We ran DFT-PBE on SnGeSi6O16 (C2) (remark: doubtful: it includes the strain energy of another functional's geometry) and found that its energy of formation is -2.37 eV/atom.
When GaInO3 (R32) is calculated with DFT (r2SCAN), the energy of formation is -1.90 eV/atom.
When Ba4SeS3 (Pm-3m) is calculated with PET-OMat-S (machine-learned potential), the energy of formation is -2.07 eV/atom.
When MgLaAuAl (F-43m) is calculated with DFT-PBE, the energy of formation is -0.49 eV/atom.
We ran DFT-PBEsol on ScAlIn2O6 (R3) and found that its energy of formation is -2.44 eV/atom.
We ran DFT (LDA) on PtNiAlAs (Pmn2_1) (remark: doubtful: it includes the strain energy of another functional's geometry) and found that its energy of formation is -0.49 eV/atom.
When Sc2InY3Al6N12 (P31m) is calculated with SCAN (remark: doubtful: it includes the strain energy of another functional's geometry), the energy of formation is -1.42 eV/atom.
When ZrTiN (Pmn2_1) is calculated with DFT-PBEsol (remark: doubtful: it includes the strain energy of another functional's geometry), the energy of formation is -1.52 eV/atom.